DFT results

formula	symmetry	case	functional	remark	result
triclinic ordered Hf0.5Ti0.5O2	P-1	oxygen vacancy, Wyck. 2i, x/a = 0.29, y/b = 0.04, z/c = 0.38	HSE06	further charges may be stable	(2+/+) charge transition level above the VBM 3.50 eV; (2+/+) charge transition level below the CBM 1.45 eV; (+/0) charge transition level above the VBM 3.80 eV; (+/0) charge transition level below the CBM 1.15 eV
Ag2Al2Te3Se	C2	F on Te's site, site 2a at 0 0.71 0	HSE06	-	(+/-) charge transition level above the VBM 1.26 eV; (+/-) charge transition level below the CBM 0.80 eV